Simulation summary

* c-Si, interstitial As, charge 0, spin 1/2, about Cs symmetry: r2SCAN on HSE06 geometries total net spin on arsenic atoms 0.40 electrons, total net spin on silicon atoms 0.60 electrons